DFT results

At the r2SCAN level, La$_{3}$Y$_{2}$Si$_{5}$ (C2/m) shows an E$_{form}$ of -0.79 eV/atom.
According to r2SCAN, Zr$_{3}$FeC (Cmcm) has an E$_{form}$ of -0.39 eV/atom.
According to r2SCAN+U, Zn$_{3}$FeO$_{4}$ (C222) has an E$_{form}$ of -1.32 eV/atom.
At the r2SCAN level, Sr$_{2}$Y$_{2}$O$_{5}$ (Pbam) shows an E$_{form}$ of -3.44 eV/atom.
According to r2SCAN+rVV10, GeS3 (C2/m) has an E$_{form}$ of -0.27 eV/atom.
According to r2SCAN, Sr$_{3}$YFeN$_{4}$ (P$\bar{1}$) has an E$_{form}$ of -0.84 eV/atom.
At the r2SCAN+rVV10 level, IrMoO$_{5}$ (Cmc2$_{1}$) shows an E$_{form}$ of -1.49 eV/atom.
At the HSE06+D3 level, Y$_{2}$FeS$_{5}$ (P2$_{1}$/c) shows an E$_{form}$ of -1.74 eV/atom.
At the r2SCAN+U level, LiYVO$_{4}$ (P$\bar{4}$2$_{1}$m) shows an E$_{form}$ of -3.01 eV/atom.
At the r2SCAN+U level, CrP$_{2}$O$_{7}$ (P$\bar{1}$) shows an E$_{form}$ of -2.29 eV/atom.
According to r2SCAN+rVV10, Ca2ThTe4 (Cmmm) has an E$_{form}$ of -1.67 eV/atom.
At the r2SCAN level, Si$_{8}$C$_{7}$ONH (P3m1) shows an E$_{form}$ of -0.57 eV/atom.
At the r2SCAN+rVV10 level, LaBiZnO4 (P-421m) shows an E$_{form}$ of -2.25 eV/atom.
At the r2SCAN+rVV10 level, TiRu$_{2}$O$_{7}$ (P2$_{1}$2$_{1}$2) shows an E$_{form}$ of -1.77 eV/atom.
According to r2SCAN, BaLaO2 (P-3m1) has an E$_{form}$ of -2.95 eV/atom.
According to r2SCAN, Au$_{2}$RuO$_{5}$ (Pbam) has an E$_{form}$ of -0.48 eV/atom.
According to r2SCAN, MoMn$_{3}$Si$_{2}$C$_{2}$ (P3m1) has an E$_{form}$ of -0.09 eV/atom.
At the r2SCAN level, Cr7Ge (P4/mmm) shows an E$_{form}$ of 0.23 eV/atom.
As measured, NbO (Pm-3m) has a formation enthalpy of -420 kJ/mol (298 K). According to r2SCAN, NbO (niobium monoxide) (P4/m) has an E$_{form}$ of -1.95 eV/atom.
At the r2SCAN level, Ba2V2Se5 (Pbam) shows an E$_{form}$ of -1.55 eV/atom.
At the r2SCAN level, Fe$_{3}$Ni$_{3}$P$_{2}$ (C2) shows an E$_{form}$ of -0.36 eV/atom.
According to HSE06, trirutile Ta$_{2}$VO$_{6}$ has an E$_{form}$ of -2.90 eV/atom.
At the r2SCAN level, MnAlSi2 (Cmcm) shows an E$_{form}$ of -0.07 eV/atom.
According to r2SCAN+rVV10, Nb$_{9}$VO$_{25}$ (P$\bar{1}$) has an E$_{form}$ of -2.89 eV/atom.
At the r2SCAN level, Ca2CoFe2N3 (Immm) shows an E$_{form}$ of -0.46 eV/atom.
According to r2SCAN, Sc$_{3}$NbN$_{4}$ (P$\bar{3}$m1) has an E$_{form}$ of -1.85 eV/atom.
At the r2SCAN level, K$_{2}$Ba$_{6}$Cr$_{2}$ZrTiRu$_{4}$O$_{24}$ (C2/m) shows an E$_{form}$ of -2.41 eV/atom.
According to r2SCAN+rVV10, BiNbO$_{3}$ (P2$_{1}$) has an E$_{form}$ of -2.20 eV/atom.
According to r2SCAN+rVV10, ScVAsSe2 (R-3m) has an E$_{form}$ of -1.24 eV/atom.
At the r2SCAN+rVV10 level, ScTi$_{3}$Sb$_{4}$ (C2/m) shows an E$_{form}$ of -0.69 eV/atom.
Experiment gives TiF4 (Pnma) a formation enthalpy of -3.41 eV/atom (298 K). At the r2SCAN+rVV10 level, TiF4 (Fdd2) shows an E$_{form}$ of -3.63 eV/atom.
According to r2SCAN, Be6SiC4 (P-4m2) has an E$_{form}$ of -0.26 eV/atom.